Simulation summary

Q: What does r2SCAN+rVV10 give for a 2D SnSiSSe sheet with the SnS prototype structure, Si and S on the upper face and Sn and Se on the lower face (second-lowest form kept from a search in a 2×2 cell, on the polar form's lattice, space group P1) (remark: not checked against measurements; only roughly relaxed, and may have returned to the polar or another known form)?
A: The magnitude of the electrostatic potential step across it is 0.70 V and the thickness between its outer atomic planes is 3.29 Å.

Task: estimate the r2SCAN+rVV10 result for a monolayer of SnS-type SiGeSe2 whose upper sublayer holds Si and Se and whose lower sublayer holds Ge and Se (second-lowest form kept from a search in a 2×2 cell, on the polar form's lattice, space group P1) (remark: not checked against measurements; only roughly relaxed, and may have returned to the polar or another known form).
Answer: magnitude of the electrostatic potential step across it 0.15 V and thickness between its outer atomic planes 3.36 Å